## gas-phase silylation Ni(CH2CHCH2)Cp + Si2Cl6 → Ni(SiCl3)Cp + SiCl3CH2CHCH2
ωB97X-D3(BJ) results
remark: a ground state's spin is unsure
Ni-Si distance (new bond in the first product): 2.29 Å
Ni-Si Mayer bond order (new bond in the first product): 0.92
Hirshfeld charge on the Ni in the first product: 0.21 e